{"compound": "Pt2FeMn", "space_group": "I-4m2", "method": "PET-OMat-S (machine-learned potential)", "remark": "not the ground state", "frequency of the lowest Γ-point optical mode (negative values denote imaginary frequencies) [cm⁻¹]": 144.5}
{"compound": "GaAlP2", "space_group": "P-4m2", "system": "+1.5% biaxial strain in the (001) plane, other dimensions held", "method": "MACE-MPA-0 (machine-learned potential)", "frequency of the lowest Γ-point optical mode (negative values denote imaginary frequencies) [cm⁻¹]": 88.37}
{"compound": "zinc-blende AlAs", "space_group": "F-43m", "system": "-0.5% (001) biaxial strain", "method": "GFN1-xTB (tight binding)", "frequency of the lowest Γ-point optical mode (negative values denote imaginary frequencies) [cm⁻¹]": 339.7}
{"compound": "In5Sb4As", "space_group": "R3m", "method": "PET-MAD-S 1.6 (machine-learned potential)", "frequency of the lowest Γ-point optical mode (negative values denote imaginary frequencies) [cm⁻¹]": 26.99}
{"compound": "Al3P2As", "space_group": "P3m1", "system": "+1% strain applied along the [0001] axis", "method": "PBEsol", "frequency of the lowest Γ-point optical mode (negative values denote imaginary frequencies) [cm⁻¹]": 75.14, "mean clamped-ion dielectric constant": 8.730}
{"compound": "rhombohedral Al4C3", "system": "+1% strain applied along the [0001] axis", "method": "PBEsol", "frequency of the lowest Γ-point optical mode (negative values denote imaginary frequencies) [cm⁻¹]": 167.3}
{"compound": "trigonal Te", "space_group": "P3121", "method": "CHGNet 0.3.0 (machine-learned potential)", "remark": "doubtful: it relaxed to a cell whose proportions differ from the given one's by over 8%", "frequency of the lowest Γ-point optical mode (negative values denote imaginary frequencies) [cm⁻¹]": 19.30}
{"compound": "Ga5InAs6", "space_group": "P3m1", "method": "PET-OMAD-S (machine-learned potential)", "frequency of the lowest Γ-point optical mode (negative values denote imaginary frequencies) [cm⁻¹]": 32.03}
{"compound": "PtRu5NbTa", "space_group": "Pmm2", "method": "PET-OMat-S (machine-learned potential)", "frequency of the lowest Γ-point optical mode (negative values denote imaginary frequencies) [cm⁻¹]": 105.1}
{"compound": "AlGa5N6", "space_group": "Pm", "method": "PET-OMat-S (machine-learned potential)", "frequency of the lowest Γ-point optical mode (negative values denote imaginary frequencies) [cm⁻¹]": 122.5}
{"compound": "TaNb3C2N2", "space_group": "Cm", "method": "PET-OMat-S (machine-learned potential)", "frequency of the lowest Γ-point optical mode (negative values denote imaginary frequencies) [cm⁻¹]": 126.8}
{"compound": "Zn3CdMg2O6", "space_group": "Cm", "method": "MACE-MPA-0 (machine-learned potential)", "frequency of the lowest Γ-point optical mode (negative values denote imaginary frequencies) [cm⁻¹]": 59.89}
{"compound": "ZnGaScO4", "space_group": "R3m", "method": "CHGNet 0.3.0 (machine-learned potential)", "frequency of the lowest Γ-point optical mode (negative values denote imaginary frequencies) [cm⁻¹]": 88.22}
{"compound": "rock-salt TiC", "space_group": "Fm-3m", "system": "+1.5% (001) biaxial strain", "method": "MEAM (force field)", "frequency of the lowest Γ-point optical mode (negative values denote imaginary frequencies) [cm⁻¹]": 679.4}
{"compound": "Heusler Ru2AlTi", "method": "PBEsol", "frequency of the lowest Γ-point optical mode (negative values denote imaginary frequencies) [cm⁻¹]": 190.4}
{"compound": "InScN2", "space_group": "R-3m", "system": "(0001) biaxial strain, ε∥ = +2.4%, ε⊥ = 0", "method": "PBEsol", "frequency of the lowest Γ-point optical mode (negative values denote imaginary frequencies) [cm⁻¹]": 116.0}